First-principles data

V3S (P42/nbc)
functional: r2SCAN, with independent particles
film's extinction coefficient k at 193 nm: 1.81
film's refractive index n at 193 nm: 1.11
thickness for an optical density of 3 at 193 nm: 62 nm

GaPt2Zn (Fm-3m, #225)
functional: r2SCAN+rVV10, with independent particles
film's extinction coefficient k at 193 nm: 1.66
film's refractive index n at 193 nm: 2.08
thickness for an optical density of 3 at 193 nm: 63 nm

CoSi2Y2 (C2/m, #12)
functional: r2SCAN, with independent particles
film's extinction coefficient k at 193 nm: 2.05
film's refractive index n at 193 nm: 1.85
thickness for an optical density of 3 at 193 nm: 52 nm

Ho3Ag4Sn4 (Immm)
functional: r2SCAN, with independent particles
film's extinction coefficient k at 193 nm: 1.90
film's refractive index n at 193 nm: 1.11

Ca3CdSn3 (C2/m, #12)
functional: r2SCAN, with independent particles
film's extinction coefficient k at 193 nm: 1.93
film's refractive index n at 193 nm: 0.93
thickness for an optical density of 3 at 193 nm: 59 nm

Co4Fe3Ge (Im-3m, #229)
functional: r2SCAN, with independent particles
film's extinction coefficient k at 193 nm: 1.96
film's refractive index n at 193 nm: 1.68
thickness for an optical density of 3 at 193 nm: 55 nm

AsMgPd3 (C2/m, #12)
functional: r2SCAN+rVV10, with independent particles
film's extinction coefficient k at 193 nm: 1.64
film's refractive index n at 193 nm: 1.47
thickness for an optical density of 3 at 193 nm: 67 nm

LaMg4Tl2 (P42/mnm)
functional: r2SCAN, with independent particles
film's extinction coefficient k at 193 nm: 1.78
film's refractive index n at 193 nm: 0.41

AgCa3O4 (Pm-3m, #221)
functional: r2SCAN, with independent particles
film's extinction coefficient k at 193 nm: 0.67
film's refractive index n at 193 nm: 1.94
thickness for an optical density of 3 at 193 nm: 158 nm

MgO18V13 (P1, #1)
functional: r2SCAN+U with the gap of HSE06, with independent particles
film's extinction coefficient k at 193 nm: 0.50
film's refractive index n at 193 nm: 2.27

CaCoN (P4_2/mmc, #131)
functional: r2SCAN with the gap of HSE06, with independent particles
film's extinction coefficient k at 193 nm: 1.30
film's refractive index n at 193 nm: 1.47

AlGePr (I4_1md, #109)
functional: r2SCAN, with independent particles
film's extinction coefficient k at 193 nm: 2.34
film's refractive index n at 193 nm: 1.15
thickness for an optical density of 3 at 193 nm: 47 nm

TiV2O4 (Cmmm)
functional: r2SCAN+rVV10 with the gap of HSE06, with independent particles
film's extinction coefficient k at 193 nm: 0.31
film's refractive index n at 193 nm: 2.06

delta′-SrSiO3 (P21/c)
functional: r2SCAN with the gap of HSE06, with independent particles
film's extinction coefficient k at 193 nm: 0.00
film's refractive index n at 193 nm: 1.86

Sc3Bi2Te (C2/m)
functional: r2SCAN, with independent particles
film's extinction coefficient k at 193 nm: 1.95
film's refractive index n at 193 nm: 1.56

Ba3Ta2O7 (I4/mmm)
functional: r2SCAN, with independent particles
film's extinction coefficient k at 193 nm: 0.96
film's refractive index n at 193 nm: 2.33

Cu3Au7 (P4/mmm)
functional: r2SCAN, with independent particles
film's extinction coefficient k at 193 nm: 1.43
film's refractive index n at 193 nm: 1.52

GeNaNi2 (P6_3/mmc, #194)
functional: r2SCAN, with independent particles
film's extinction coefficient k at 193 nm: 1.25
film's refractive index n at 193 nm: 1.60

Fe8Co (I4/mmm)
functional: r2SCAN, with independent particles
film's extinction coefficient k at 193 nm: 1.61
film's refractive index n at 193 nm: 0.81

Ni2Sc2Zn (Immm, #71)
functional: r2SCAN, with independent particles
film's extinction coefficient k at 193 nm: 1.70
film's refractive index n at 193 nm: 1.00

Ba2Ge4Ir4Mg (Cmcm, #63)
functional: r2SCAN+rVV10, with independent particles
film's extinction coefficient k at 193 nm: 1.78
film's refractive index n at 193 nm: 1.84
thickness for an optical density of 3 at 193 nm: 60 nm

MnIrSi (Pnma)
functional: r2SCAN, with independent particles
film's extinction coefficient k at 193 nm: 1.81
film's refractive index n at 193 nm: 2.05

CrTe4V2 (C2/m, #12)
functional: r2SCAN, with independent particles
film's extinction coefficient k at 193 nm: 1.46
film's refractive index n at 193 nm: 1.76

N4ScTi3 (R-3m, #166)
functional: r2SCAN, with independent particles
film's extinction coefficient k at 193 nm: 1.92
film's refractive index n at 193 nm: 2.38